With r2SCAN meta-GGA, we obtain for CuCd2GaTe4 (space group #121) (temperature: 300, carriers: holes, doping: 19) a ratio of the best axis's peak power factor with holes at 300 K by AMSET to the worst axis's at that doping of 1.1, a peak figure of merit with holes at 300 K for an assumed lattice of 0.50, a holes' deformation potential of 2.0 eV and an electronic permittivity, as AMSET was given it of 9.5.